First-principles data

## CH3Cl/RuSi(110) (CsCl-type, Ru/Si-terminated)
detailed balance with unit sticking on optB88-vdW//rev-vdW-DF2 results
remark: the same calculation in rev-vdW-DF2 missed its lab check on binding energies
desorption rate constant at 200 °C, log10(k/s⁻¹): 10.5
desorption rate constant at 300 °C, log10(k/s⁻¹): 11.2
desorption rate constant at 400 °C, log10(k/s⁻¹): 11.7

## the gas-phase dissociative electron attachment e⁻ + HfOCl → HfCl + O⁻
B2GP-PLYP-D3(BJ)//ωB97X-D3(BJ) results
remark: not checked against measurements; spin-contaminated
reaction threshold energy from thermochemistry at 0 K: 6.29 eV

## amorphous In-Ga-Zn oxide (In:Ga:Zn = 2:1:2), O atom (neighbours Ga at 1.89 Å (which has 5 O), Zn at 1.94 Å (4 O), Zn at 1.94 Å (4 O); 3.45 Å from the defect) at interstitial H (charge -1; as H on metal; nearest metals Zn at 1.6 Å, In at 2.1 Å, Zn at 2.5 Å, Ga at 2.5 Å and Zn at 3.2 Å)
r2SCAN ΔSCF results
remark: not checked against measurements; a learned potential made the glass; usually not the lowest form at this charge; includes a lasting rearrangement of the glass; without the cell's charged background, about 0.2 eV higher per unit of positive charge
O 1s BE shift vs. mean O BE of the defect-free film: -0.18 eV

## amorphous HfO2 with 6.7 OH/nm², reaction O-[C4H12NSi]* + Hf(NEtMe)4 → O-Hf(NEtMe)3* + [C4H12NSi]NEtMe (Hf(NEtMe)4 = tetrakis(ethylmethylamido)hafnium) at a full inhibitor layer of bis(dimethylamino)dimethylsilane (bound by SiMe2(NMe2)2 + H* → SiC4H12N* + C2H7N; 1.7 per nm²), less one molecule per cell,, 1.19 nm² cell, gas at 10 Pa
transition-state theory on HSE06-D3(BJ)//r2SCAN+rVV10 results
remark: not checked against measurements; crowded by its periodic images; from a constrained structure, not a true saddle; one patch of a glass that a learned potential made; with estimated vibrations
log10(net TOF / s⁻¹) at 150 °C, without competing reactions: -7.7
log10(net TOF / s⁻¹) at 250 °C, without competing reactions: -5.1
log10(net TOF / s⁻¹) at 350 °C, without competing reactions: -5.4

## the reaction Cu(acac)* + O* → Cu(CH3C(O)CHC(CH2)O)* + OH* on Cu(111), acac: acetylacetonate
rev-vdW-DF2 results
remark: this method puts whole depositions too far uphill
reaction energy with each species adsorbed separately: 0.03 eV

## the gas-phase reaction GeCl(NMe2)3 → GeCl(NMe2)2 + NMe2
a collision-limit estimate on PBE0-D3(BJ) results
remark: not checked against measurements
log10 of the upper limit to the high-pressure-limit rate constant (s⁻¹) at 200 °C: -10.6
log10 of the upper limit to the high-pressure-limit rate constant (s⁻¹) at 300 °C: -5.2
log10 of the upper limit to the high-pressure-limit rate constant (s⁻¹) at 400 °C: -1.4

## regular O atom near the interface of amorphous Al2O3 on ZnO(11-20), 0.8 Å into the amorphous Al2O3 from interface 2, total charge +1, reaction: O-H → H on another O, sought towards the channel's middle
HISS results
remark: one path at one site in one model; not checked against measurements
forward energy barrier: 1.36 eV

## the gas-phase oxidative addition Ru(C2H5)Cp(CO) + HCl → RuH(C2H5)CpCl(CO)
ωB97X-D3(BJ) results
remark: a species has a lower, rearranged form
product Cl-H distance for the bond that was broken: 2.42 Å
MBO(Cl···H) for the cleaved bond in the product: 0.00
Ru-Cl distance in the product (new bond): 2.37 Å
Mayer bond index for the Ru-Cl bond formed in the product: 0.86
Ru-H distance in the product (new bond): 1.57 Å
Mayer bond index for the Ru-H bond formed in the product: 0.77

## polar orthorhombic (Pca21) Hf0.5Zr0.5O2 with Mg on 3.12% of the cation sites and compensating vacancies on 1.56% of the O sites, (111) film at -2% biaxial strain, one quasi-random Zr16Hf15MgO63 cell
r2SCAN results
remark: not checked against measurements
mean static dielectric constant at fixed strain: 22.6
κ along the surface normal of the film (static, fixed strain): 24.2
mean high-frequency relative permittivity: 4.81
static relative permittivity εr along the long axis a at constant strain: 19.3
b-axis static k value at fixed strain: 23.6
static dielectric constant along the polar c axis at fixed strain: 24.8

## pair of neutral H and Cd atoms in vacuum, lowest electronic state found, the interaction energy over the bare nuclei's repulsion
scalar-relativistic r2SCAN results
remark: not checked against measurements
φ(r = 0.05 Å): 0.652
φ(r = 0.07 Å): 0.570
φ(r = 0.1 Å): 0.474
φ(r = 0.125 Å): 0.409
φ(r = 0.15 Å): 0.357
φ(r = 0.2 Å): 0.281

## reaction Co(tmeda)Cl2(g) + 1/2 SiH2I2(g) → Co(s) + tmeda(g) + 1/2 SiCl2(g) + 1/2 I2(g) + HCl(g), tmeda: tetramethylethylenediamine
r2SCAN+rVV10//rev-vdW-DF2 results
remark: this method missed its lab check, putting depositions too far uphill
reaction energy without zero-point or thermal corrections: 2.27 eV
reaction free energy ΔG(T = 200 °C, pi = 1 bar for each gas): 1.16 eV
reaction free energy ΔG(T = 300 °C, pi = 1 bar for each gas): 0.96 eV
reaction free energy ΔG(T = 400 °C, pi = 1 bar for each gas): 0.76 eV

## W_Ga-H complex near the a-Al2O3/a-InGa3Zn2O8 interface, 6.3 Å into the amorphous InGa3Zn2O8 from interface 1
HSE06 results
remark: one site in one model
integrated spin density in charge state +3: 1 Bohr magnetons
Hirshfeld spin population of the most spin-polarized atom, W, charge state +3: 0.78 Bohr magnetons

## amorphous Al2O3 with 7.2 OH/nm², reaction B2H6 → B2H6* (in which its B-H bond parts), 1.11 nm² cell, gas at 10 Pa
transition-state theory on optB88-vdW//r2SCAN+rVV10 results
remark: r2SCAN+rVV10 missed its lab check on sticking probabilities; includes a surface proton's move; one patch of a glass that a learned potential made; other bonds change too; the product can fall back, so it assumes a further step that takes 1 s; the slab has a lower form; with estimated vibrations
log10(net TOF / s⁻¹) at 150 °C, without competing reactions: -0.5
log10(net TOF / s⁻¹) at 250 °C, without competing reactions: -2.7
log10(net TOF / s⁻¹) at 350 °C, without competing reactions: -4.3
log10(net TOF / s⁻¹) at 450 °C, without competing reactions: -5.4

## oxygen vacancy (V_O) in amorphous indium gallium zinc oxide with In:Ga:Zn = 2:1:3, 162-atom sample no. 7
DD-PBE0 + transition-state theory with r2SCAN prefactors results
remark: a learned potential made the glass; not checked against measurements
log10 defect diffusivity (cm²/s), 100 °C, EF at conduction band minimum, trapping at q = 0: -22.7
log10 defect diffusivity (cm²/s), 200 °C, EF at conduction band minimum, trapping at q = 0: -17.9
log10 defect diffusivity (cm²/s), 300 °C, EF at conduction band minimum, trapping at q = 0: -14.8
log10 defect diffusivity (cm²/s), 400 °C, EF at conduction band minimum, trapping at q = 0: -12.6

## germanium-I, Si_i, neutral, 1e20 defects/cm³
PBEsol (partly with r2SCAN force constants) + T-matrix and Boltzmann transport results
remark: the same calculation in r2SCAN missed its lab check; from a small supercell, whose images affect the defect strongly; the host's gap nearly or wholly closes in this functional
suppression of the phonon thermal conductivity at 300 K: 44 %
Δ(1/κ) at 300 K: 16 m K/kW

## W on Mo's site beside a vacancy of S in free-standing monolayer 2H-MoS2
dielectric-dependent range-separated hybrid r2SCAN results
remark: a charge is only barely stable; such values missed their lab check
(+/0) charge transition level above the VBM: 0.09 eV
(+/0) charge transition level below the CBM: 2.66 eV
(+1/0) charge transition level relative to the vacuum level: -6.57 eV